Computed values

[r²SCAN] Zr2ZnIn [Fmmm, orthorhombic]: density of states within about 0.4 eV of the Fermi level = 0.691 states/eV per atom
[optB88-vdW] 1T-NbSe2 [P-3m1, trigonal], Ni_Nb center, 1 in 9: density of states within about 0.4 eV of the Fermi level = 0.548 states/eV per atom
[r²SCAN] TiTa2Si5Ge [C2]: density of states within about 0.4 eV of the Fermi level = 0.257 states/eV per atom, energy of mixing from TiTa2Ge6 and TiTa2Si6 in the C222 structure = 9.165 meV/atom
[HISS] Nb4B2SnS [P-6m2, hexagonal] (remark: doubtful: the average over energy may be far from the value at the Fermi level itself, and can even change the other way): density of states within about 0.4 eV of the Fermi level = 0.294 states/eV per atom
[GGA-PBEsol] Mg2VRh5B2 [P4/mbm, tetragonal], neutral Va_Rh center (14-fold site), 40-atom cell (remark: doubtful: a label or description may not fit the structure that was computed): density of states within about 0.4 eV of the Fermi level = 0.444 states/eV per atom, spin polarisation near the Fermi level = 14.57 %, net spin moment of the cell = 1.978 μB, largest spin moment on one atom = 0.460 μB
[HISS] Mo3Ir2Cu3 [R32, rhombohedral], neutral Va_Ir center, 32-atom cell: density of states within about 0.4 eV of the Fermi level = 0.496 states/eV per atom
[N12] Fe6BSi2 [P31m, trigonal], neutral Si_Fe center (14-fold site), 27-atom cell: density of states within about 0.4 eV of the Fermi level = 0.785 states/eV per atom, spin polarisation near the Fermi level = -44.97 %, net spin moment of the cell = 30.5 μB, largest spin moment on one atom = 2.081 μB
[HSE] Mg6Pd2Zn [P-3m1, trigonal], Cd_Mg center (next to 3 Mg, 3 Pd and 1 Zn), 1 in 24: density of states within about 0.4 eV of the Fermi level = 0.256 states/eV per atom